Within HSE06 hybrid DFT, LiCaVF6 [P312] is found to have a calculated band gap of 3.7 eV.
Ba$_{2}$ThO$_{4}$ [No. 55] was studied in HSE06 hybrid DFT, where its calculated band gap equals 4.5 eV.
Sc$_{12}$Fe$_{6}$In [No. 204] was studied in r2SCAN meta-GGA, where its calculated band gap equals 0.0 eV.
CsY(SeO$_{3}$)Cl$_{2}$ [No. 14] was studied in HSE06 hybrid DFT, where its calculated band gap equals 6.0 eV.